Simulation summary

elementary reaction SiH3Cl* → SiH2Cl* + H* on the Si-terminated (111) surface of C54-phase TiSi2 at a preadsorbed Cl coverage of 10.3 nm⁻², 1.36 nm² cell; harmonic transition-state theory on r2SCAN+rVV10//rev-vdW-DF2 (remark: the same calculation in rev-vdW-DF2 missed its lab check on clean surfaces' barriers; the surface itself rearranges; the layer rearranges into a lower form than its reference; the layer has a lower arrangement that the search missed; counts from the reactant's rearranged layer; the top may be too high, as its layer is in a higher form than the reactant's; may include a further rebuilding of the surface); log10 of the forward rate constant in s⁻¹ (200 °C) -3.7; log10 of the forward rate constant in s⁻¹ (300 °C) -1.2; log10 of the forward rate constant in s⁻¹ (400 °C) 0.7
amorphous In-Ga-Zn oxide (In:Ga:Zn = 3:1:1), In atom (neighbours O at 2.07, 2.14, 2.14, 2.21 and 2.27 Å; nearest metal Ga at 2.98 Å; 2.26 Å from the defect) at an O vacancy (charge +1; the missing O was bonded to 3 In and 1 Zn; nearest metals In at 2.1 Å, In at 2.3 Å, Zn at 2.6 Å, In at 2.7 Å and Zn at 2.9 Å); LAK on r2SCAN geometries (remark: a learned potential made the glass; it may ionize in a larger cell; this form is never the stable one in HSE06); net s spin on the atom (in its PAW sphere) 0.035 electrons; net p spin on the atom (in its PAW sphere) 0.018 electrons; net d spin on the atom (in its PAW sphere) 0.003 electrons
gas-phase dissociation ZnCl(iPr-amd) → ZnCl + iPr-amd, iPr-amd: N,N'-diisopropylacetamidinato; PBE0-D3(BJ)//ωB97X-D3(BJ) (remark: not checked against measurements); bond dissociation energy at 0 K 3.68 eV
low-density a-InGaZnO4 (ρ = 5.24 g/cm³), H atom (of a hydroxyl; nearest O at 1.006 and 1.62 Å; its O has In at 2.12 Å (which has 4 O), In at 2.41 Å (6 O), In at 2.58 Å (5 O)) at an O vacancy holding two H (charge +2; as one H on metal and a hydroxyl; the missing O was bonded to 2 Ga and 1 Zn; nearest metals Ga at 1.9 Å, Ga at 1.9 Å, Zn at 2.6 Å, In at 3.6 Å and Ga at 3.8 Å); LAK on r2SCAN geometries (remark: such values missed their lab check, which had only other elements; a learned potential made the glass); quadrupole coupling C_Q of ²H 0.178 MHz; field-gradient asymmetry η 0.03
hydroxylated wz-ZnO(0001) with a bridging OH density of 5.6 nm⁻², after HF adsorption to 3.7 nm⁻², 1.08 nm² cell; RPBE//r2SCAN+rVV10 (remark: a rebuilt layer, which a real surface needn't reach; the polar slab has an unscreened field); shift of the vacuum level from the unmodified surface (against the potential deep in the slab) 2.25 eV
amorphous phase of In-Ga-Zn-O with 2:1:1 cation stoichiometry, O atom (bonded to 2 In and 1 Ga at 1.81 to 2.13 Å), defect-free, quenched sample 5; HSE06 on r2SCAN geometries (remark: such values missed their lab check; a learned potential made the glass); quadrupole coupling C_Q of ¹⁷O 5.18 MHz
hydroxylated α-Al2O3(0001) with 15.3 bridging OH/nm², reaction O-H* + (O)2MoCl3* → (O)3MoCl2* + HCl (later ligand exchange; following O-H* + MoCl5 → O-MoCl4* + HCl and then O-H* + O-MoCl4* → (O)2MoCl3* + HCl; the grafted Mo is bonded to two O and one OH of the surface), 1.37 nm² cell; RPBE//r2SCAN+rVV10 (remark: not checked against measurements); desorption energy of the gaseous product 0.11 eV
F/TiN(111) (1 ML, adsorbed at the next-layer N sites), reaction F* + H2 → H* + HF, 0.93 nm² cell; optB88-vdW//r2SCAN+rVV10 (remark: not checked against measurements; the gaseous product is hardly bound there); reaction energy (from the separated reactants to the adsorbed products) 1.84 eV
loss of F⁺ from gas-phase SiFBr3⁺ leaving neutral SiBr3; ωB97M-V//ωB97X-D3(BJ) (remark: not checked against measurements); dissociation energy at 0 K 13.28 eV
diamond cubic Si (space group No. 227), complex of a substitutional N dopant and interstitial O, charge -1, C1 symmetry, local vibrational mode: the 3rd highest of 4; HSE06 at r2SCAN's lattice; harmonic wavenumber (64-site cell, one k-point) 711 cm-1
α-BeO, interstitial Co; r²SCAN (remark: the guest may have taken a host atom's site); distance from the Co atom to its nearest neighbour, O (charge +2) 1.81 Å
dissociation of adsorbed CH3CHCH into adsorbed CH3CCH and an adsorbed H atom on Si-terminated MnP-type RhSi(011) (axes b < a < c); r2SCAN+rVV10//rev-vdW-DF2 (remark: the same calculation in rev-vdW-DF2 missed its lab check); activation barrier from the adsorbed reactant 1.07 eV
pair of neutral Ti and In atoms in vacuum, lowest electronic state found, relative to the separate atoms; scalar-relativistic MP2 (remark: not checked against measurements); interaction energy (1.3 Å apart) 45.42 eV; interaction energy (1.4 Å apart) 30.80 eV; interaction energy (1.5 Å apart) 21.01 eV; interaction energy (1.6 Å apart) 14.79 eV; interaction energy (1.8 Å apart) 6.603 eV; interaction energy (2 Å apart) 2.560 eV
Mo3Al (space group No. 223), Al lattice sites left vacant at random, 6.2 per 100 lattice sites, or 25% of the Al sites; GGA-PBEsol; typical distance from Al to the nearest Al 4.17 Å; typical distance from Al to the nearest Mo 2.71 Å; typical distance from Mo to the nearest Mo 2.42 Å
a shorted capacitor of wurtzite Al0.67Sc0.33N (0001) between Pt(111) electrodes, 8 cation planes thick, ordered alloy with zigzag chains of the rarer cation, fcc Pt strained to fit the film, abrupt single-domain model, with 1/3 N added for each outermost cation at its top interface, polarized away from the top interface; PBEsol on r2SCAN+rVV10 geometries (remark: not checked against measurements; includes any change in the interface's reconstruction); energy change from the stoichiometric interface (relative to N2 at 0 K, uncorrected) 0.62 eV per N added
solid C3H9B3Cl3N3 (SMILES CN1B(Cl)N(C)B(Cl)N(C)B1Cl), molecular crystal, space group P-1, 4 formula units per primitive cell; rev-vdW-DF2; mean B-Cl bond length 1.789 Å; mean B-N bond length 1.434 Å; shortest intermolecular B-B contact 3.36 Å; shortest intermolecular B-H contact 2.79 Å; shortest intermolecular C-B contact 3.38 Å